Calculated properties

atomic nitrogen on chlorine-terminated silicon (111) with one chlorine per top-layer silicon atom (surface coverage 0.87 /nm²) was studied in r2SCAN+rVV10 (remark: a bond of the surface opens), where its E_vac(after adsorption) − E_vac(before adsorption) equals -0.07 eV and its adsorbate magnetic moment, Hirshfeld spin analysis, magnitude equals 0.05 μB.